crystal  space group  case  theory  remark  result  experimental value
AlMnLa2O6  P4/mmm, #123  -  PBEsol  doubtful  maximum spin magnetic moment on a single atom 3.129 μB  -
VMoN2  P3m1  -  SevenNet-l3i5 (machine-learned potential)  without LO-TO splitting  highest-frequency Γ mode without LO–TO splitting 683 1/cm  -
rutile NbO2  P4_2/mnm, #136  -  HSE03  -  computed energy gap 0.00 eV  NbO2 (I41/a): band gap 0.88 eV
SnTiSr2O6  P4/mmm, #123  -  r2SCAN  doubtful: it includes the strain energy of another functional's geometry  enthalpy of formation -2.99 eV atom⁻¹  -
3R-WS2  -  -  GFN1-xTB (tight binding)  doubtful: it relaxed to a cell whose proportions differ from the given one's by over 8%  energy relative to the R-3m phase -266.4 meV/atom  -
SnTiSrBaO6  P4/nmm, #129  -  PBE  doubtful  conduction-band effective mass 0.47 m_e  -
IrLaCsO4  I4mm, #107  -  PBE  -  mass per unit volume 8.213 g/cm3; mean nearest-neighbour (NN) spacing 2.187 Å; unit-cell parameter a 4.046 Å; length of lattice vector c 13.04 Å; average Cs-site bond length (9 nearest neighbors) 2.902 Å  -
GaSrLiP2  I-4m2, #119  -  PBEsol  without LO-TO splitting  highest-frequency Γ mode without LO–TO splitting 442 1/cm  -
VWS4  P-6m2, #187  uniaxially strained by +0.5% along [1-100]  PBE  -  DOS within ~0.2 eV of EF 0.277 states/eV per atom; spin polarization around the Fermi energy -42.70 %; maximum spin magnetic moment on a single atom 0.810 μB  -
Sn2InCuO6  Pmm2, #25  -  HSE03  -  maximum spin magnetic moment on a single atom 0.072 μB  -
ZnAgYP2  P3m1, #156  lattice fixed to that of LaAgZnP2  PET-MAD-S 1.6 (machine-learned potential)  -  polycrystalline shear modulus in the Voigt-Reuss-Hill approximation 31.68 GPa; isotropic Young's modulus in the Voigt–Reuss–Hill (VRH) scheme 81.49 GPa; elastic modulus C11 115.3 GPa; elastic modulus C12 37.73 GPa; elastic modulus C13 37.12 GPa; elastic modulus C33 117.2 GPa  -
Zn2CdMgO4  P3m1, #156  uniaxially strained by +2% along [11-20]  HSE06@PBE  -  computed energy gap 1.91 eV  -
RuPdGe  P4/nmm  -  PBEsol  -  DOS within ~0.2 eV of EF 1.321 states/eV per atom; maximum spin magnetic moment on a single atom 0.000 μB  -
GeSi3O8  C2/m, #12  uniaxially strained by +2% along [001]  GW (G0W0@PBE)  -  computed energy gap 6.86 eV  -
W2TaCN2  P3m1, #156  -  WC  doubtful: it includes the strain energy of another functional's geometry  enthalpy of formation -0.56 eV atom⁻¹  -
NiCo4Fe5  P4/mmm, #123  -  SevenNet-l3i5 (machine-learned potential)  -  volume per atom 11.3 A^3/atom  -